First-principles data

pyrite-type nickel diphosphide by MACE-MPA-0 (machine-learned potential) → formation enthalpy -0.36 eV per atom [experiment: NiP2 (C2/c): formation enthalpy = -40 kcal/mol (298 K)]
4H-silicon carbide (P63mc) by DFT (PBEsol) (remark: doubtful: it includes the strain energy of another functional's geometry) → formation enthalpy -0.27 eV per atom [experiment: formation enthalpy = -66.6 kJ/mol (4H)]
AlIn3 (Pm-3m) by DFT (PBE) → formation enthalpy 0.13 eV per atom
Al3As2Sb (Imm2) by SevenNet-l3i5 (machine-learned potential) → formation enthalpy -0.36 eV per atom
Al3N4Sc (Cm) by DFT-LDA (remark: doubtful: it includes the strain energy of another functional's geometry) → formation enthalpy -1.76 eV per atom
BaSrPt10 (P6/mmm) by MACE-MPA-0 (machine-learned potential) → formation enthalpy -0.51 eV per atom
Br4CrCu (P2/m) by rVV10 → formation enthalpy -0.81 eV per atom
o-zirconium ruthenium phosphide by SevenNet-0 (machine-learned potential) → formation enthalpy -1.12 eV per atom
C4TaZr3 (Pm-3m) by DFT (PBE) → formation enthalpy -0.87 eV per atom
LiNbO3-type GaFeO3 (R3c) by DFT (PBE) (remark: not the ground state; doubtful: it includes the strain energy of another functional's geometry) → formation enthalpy -1.56 eV per atom
Ni3Te2 (P21/m) by DFT (PBE) (remark: doubtful: it includes the strain energy of another functional's geometry) → formation enthalpy 0.01 eV per atom
Cd6Hg2MgTe10Zn (Pm) by DFT (PBE) → formation enthalpy -0.43 eV per atom
lanthanum borate (Pnma) by DFT (PBEsol) → formation enthalpy -3.17 eV per atom
Hg2SSe (P3m1) by DFT (PBEsol) (remark: doubtful: it includes the strain energy of another functional's geometry) → formation enthalpy -0.16 eV per atom
NiAuCu2In2 (P3m1) by MACE-MPA-0 (machine-learned potential) → formation enthalpy -0.04 eV per atom
lithium orthogermanate (Cmcm) by LAK → formation enthalpy -2.20 eV per atom